DFT results

Task: estimate the r²SCAN ΔSCF result for an In atom (with a share of the trapped electrons; neighbours O at 2.16, 2.20, 2.25 and 2.30 Å; nearest metal Zn at 2.64 Å; 5.22 Å from the defect) at interstitial H (charge -1; as a hydroxyl; nearest metals Ga at 2.5 Å, Ga at 2.6 Å, Zn at 2.6 Å, Ga at 2.8 Å and Zn at 2.9 Å) in InGaZnO₄ (amorphous, quench rate = 270 K/ps) (remark: not checked against measurements; a learned potential made the glass; it may ionize in a larger cell; metals trap two of the electrons, and in HSE06 such forms are almost never as stable as charge +1; without the cell's charged background, about 0.2 eV higher per unit of positive charge).
Answer: In 3d core-level shift (CLS) from the mean In binding energy in the pristine film -0.73 eV